At the r2SCAN molecular dynamics level, the recoil ejection of HfCl4 from the surface of reconstructed bare monoclinic HfO2(001) with O then replaced by 2 Cl at 5.7 per nm² (E_kick = 6.713 eV away from the surface along its normal, on HfCl4 as a whole incl. bridging ligands, single run, 2 Hf-O and 3 Cl-Hf anchoring bonds, Hf 2.26 Å below the topmost atom, 1.06 nm² cell, 0 K) (remark: may be off, as the trajectory didn't conserve energy well) shows a magnetic moment summed over the atomic spheres of the HfCl4 at 29.04 fs of 0.00 Bohr magnetons, a magnetic moment summed over the atomic spheres of the HfCl4 at 62.04 fs of 0.00 Bohr magnetons, a magnetic moment summed over the atomic spheres of the HfCl4 at 110.04 fs of 0.00 Bohr magnetons, a magnetic moment summed over the atomic spheres of the HfCl4 at 188.04 fs of 0.00 Bohr magnetons, a magnetic moment summed over the atomic spheres of the HfCl4 at 566.03 fs of 0.00 Bohr magnetons and a magnetic moment summed over the atomic spheres of the HfCl4 at 707.02 fs of 0.00 Bohr magnetons.